Computed values

LaAu$_2$Si$_2$(001) slab in No. 139, half a layer of Au termination above Si by r2SCAN -> change in distance of the outermost Au atoms from the slab midplane on relaxation -0.47 angstrom
Ti$_5$N$_2$(001) slab in No. 15, Ti termination above Ti and N by r2SCAN -> change in distance of the outermost Ti atoms from the slab midplane on relaxation -0.49 angstrom
SrAl$_4$(112) slab in No. 139, Al termination above SrAl$_2$ by r2SCAN -> change in distance of the outermost Al atoms from the slab midplane on relaxation -0.12 angstrom
MoFe$_2$B$_4$(112) slab in No. 71, B termination above FeB by r2SCAN -> change in distance of the outermost B atoms from the slab midplane on relaxation -0.12 angstrom
Ca$_3$Pt$_4$Si$_4$(100) slab in No. 71, Ca$_3$Pt$_4$Si$_4$ termination above Ca$_3$Pt$_4$Si$_4$ by r2SCAN -> change in distance of the outermost Pt atoms from the slab midplane on relaxation -0.23 angstrom
Ba2ZnN2 in I4/mmm, (001) surface, ending in Ba over N by r2SCAN -> change in distance of the outermost Ba atoms from the slab midplane on relaxation 0.23 angstrom
BaDy$_2$NiO$_5$(010) slab in No. 71, 2 O termination above BaDy$_2$NiO by r²SCAN+U -> change in distance of the outermost O atoms from the slab midplane on relaxation -0.52 angstrom
UGeS in P4/nmm, (101) surface, ending in S over Ge by r2SCAN -> change in distance of the outermost S atoms from the slab midplane on relaxation 0.01 angstrom
NbRu in P4/mmm, (001) surface, ending in half a plane of Ru over Nb by r2SCAN -> change in distance of the outermost Ru atoms from the slab midplane on relaxation -0.32 angstrom
Pb$_3$P$_2$S$_8$(110) slab in No. 198, S termination above half a layer of Pb$_2$S$_4$, S, P, S, Pb, Pb and S by r²SCAN+rVV10 -> change in distance of the outermost S atoms from the slab midplane on relaxation 0.05 angstrom
smithsonite (ZnCO3) in R-3c, (10-17) surface, ending in half a plane of ZnO2 over CO and ZnO2 by r2SCAN -> change in distance of the outermost Zn atoms from the slab midplane on relaxation -0.69 angstrom, change in distance of the outermost O atoms from the slab midplane on relaxation -0.07 angstrom
hexagonal InGaO$_3$(0001) slab, half a layer of GaO termination above O by r2SCAN -> change in distance of the outermost O atoms from the slab midplane on relaxation 0.56 angstrom, change in distance of the outermost Ga atoms from the slab midplane on relaxation -0.13 angstrom
Ba$_2$PtO$_3$(110) slab in No. 71, half a layer of O termination above Ba$_2$PtO$_2$ by r2SCAN -> change in distance of the outermost O atoms from the slab midplane on relaxation -0.38 angstrom
CaAg$_2$(101) slab in No. 74, 2 Ag termination above Ca by r2SCAN -> change in distance of the outermost Ag atoms from the slab midplane on relaxation -0.02 angstrom
Tm$_2$MgGe$_2$(110) slab in No. 127, half a layer of Mg termination above Tm by r2SCAN -> change in distance of the outermost Mg atoms from the slab midplane on relaxation -0.06 angstrom
tetragonal perovskite TiSnO$_3$(210) slab in No. 99, half a layer of SnO termination above TiO$_2$ by r2SCAN -> change in distance of the outermost Sn atoms from the slab midplane on relaxation -0.15 angstrom, change in distance of the outermost O atoms from the slab midplane on relaxation 0.14 angstrom
LaNiPdSi2 in I-4m2, (001) surface, ending in half a plane of La over Si by r2SCAN -> change in distance of the outermost La atoms from the slab midplane on relaxation -0.26 angstrom
Ba3Ti2S7 in I4/mmm, (001) surface, ending in S over Ba by r2SCAN -> change in distance of the outermost S atoms from the slab midplane on relaxation 0.02 angstrom
RhH(111) slab in No. 225, half a layer of H termination above Rh by r2SCAN -> change in distance of the outermost H atoms from the slab midplane on relaxation -0.32 angstrom
orthorhombic Ni$_3$Sn$_2$(101) slab, Sn termination above 2 Ni by r2SCAN -> change in distance of the outermost Sn atoms from the slab midplane on relaxation 0.01 angstrom
Tb$_2$CuGe$_4$O$_{12}$(110) slab in No. 2, O termination above GeO, O and O by r2SCAN -> change in distance of the outermost O atoms from the slab midplane on relaxation -0.23 angstrom
Ba$_3$SiO$_5$(101) slab in No. 140, half a layer of O termination above O and Ba by r2SCAN -> change in distance of the outermost O atoms from the slab midplane on relaxation -0.36 angstrom
Fe2B2O5 in P-1, (10-1) surface, ending in O over Fe, B and 2 O by r²SCAN+U -> change in distance of the outermost O atoms from the slab midplane on relaxation 0.13 angstrom
NpI$_3$(041) slab in No. 63, I termination above I, I, Np and I by r²SCAN+rVV10 -> change in distance of the outermost I atoms from the slab midplane on relaxation -0.34 angstrom